| Crystal | Symmetry | Method | Magnetic moment per atom [μB/atom] |
|---|---|---|---|
| ScMo2 | P4/nmm | DFT-r2SCAN | 0.0 |
| Y2CoVN4 | P-1 | DFT-r2SCAN | 0.0 |
| Cu2FeSc3O7 (copper iron scandium oxide) | R3m | DFT-HSE06 | 0.0 |
| LiSn2N3 (lithium tin nitride) | Cmc21 | DFT-HSE06 | 0.0 |
| Zr5O3 (zirconium oxide) | Pmc21 | DFT-r2SCAN | 0.0 |
| WSi3 (tungsten silicide) | P21/m | DFT-r2SCAN | 0.0 |
| GaSn3As5 (gallium tin arsenide) | P-4 | r2SCAN+rVV10 | 0.0 |
| InRuO3 | P2/c | DFT-r2SCAN | 0.0 |